Simulation summary

bixbyite In2O3 (Ia-3, cubic), complex of C incorporated on the O sublattice and Al incorporated on the In sublattice, charge +2, on the In site with 6 O at 2.13 to 2.23 Å, atom: Al with 3 O at 1.77 to 1.78 Å, 1 C at 1.91 Å and 2 In at 2.85 to 2.87 Å, part of the defect by DFT-r2SCAN -> Bader charge of Al (ground state) 2.41 e